{"compound": "a bilayer of WSSe (S-W-Se from the bottom) on WSe2 in AbA BaB stacking", "system": "sites lettered from the bottom, anions in capitals, strained to a common lattice", "method": "rev-vdW-DF2", "remark": "not checked against measurements", "computed band gap [eV]": 0.97}
{"compound": "Ti-substituted Pca2₁ HfO2, 6.25% of cation sites", "system": "0 GPa, one Hf30Ti2O64 quasirandom supercell, spatially uniform +P to −P switching, cross-plane oxygen motion through Pbcm", "method": "HSE06 on r2SCAN+rVV10 geometries", "computed band gap (at the transition state) [eV]": 4.74}
{"compound": "Gd-doped polar orthorhombic ZrO2 (Pca2₁) with Gd on 6.25% of cation sites and charge-compensating vacancies on 1.56% of O sites", "system": "(111) film, equibiaxial strain +1%, one SQS realization (Zr30Gd2O63), lowest unconstrained path found for polarization switching in 32 f.u.", "method": "HSE06 on r2SCAN+rVV10 geometries", "remark": "4f levels left out", "computed band gap (at the transition state) [eV]": 5.39}
{"compound": "polar orthorhombic (Pca2_1) HfO2, Al on 6.25% of cation sites, Si on 3.12% of cation sites, compensating O vacancies on 1.56% of O sites", "system": "fully relaxed Hf29Al2SiO63 supercell, one special quasi-random structure", "method": "PBEsol", "remark": "not checked against measurements", "computed band gap (counting any defect levels) [eV]": 3.86}